{"formula": "Y2Ti3MnAl4C2", "sg": "Fmmm", "xc": "r2SCAN", "remark": "not the ground state", "calculated band gap [eV]": 0.0}
{"formula": "Fe2Co", "sg": "I4/mmm", "case": "external pressure of 8 GPa", "xc": "PBEsol+DMFT", "calculated band gap [eV]": 0.0}
{"formula": "Zn4SSe2Te", "sg": "I-42m", "case": "-3% uniaxial strain along [001], other dimensions held", "xc": "HSE06", "calculated band gap [eV]": 2.4}
{"formula": "Mg3NiO4", "sg": "Pm-3m", "case": "+1.5% axial strain in the [110] direction", "xc": "r²SCAN+rVV10", "calculated band gap [eV]": 2.8}
{"formula": "ordered AlP0.5As0.5", "sg": "P-4m2", "case": "-1.2% axial strain in the [001] direction", "xc": "r²SCANh", "calculated band gap [eV]": 2.1}
{"formula": "Rh5Au", "sg": "P4/mmm", "case": "at the lattice parameters of Pt5Au", "xc": "HSE06", "calculated band gap [eV]": 0.0}
{"formula": "AgCaSbO4", "sg": "I-4", "xc": "TM", "calculated band gap [eV]": 1.0}
{"formula": "AlBP2", "sg": "R3m", "case": "+1% axial strain in the [0001] direction", "xc": "LDA", "calculated band gap [eV]": 0.2}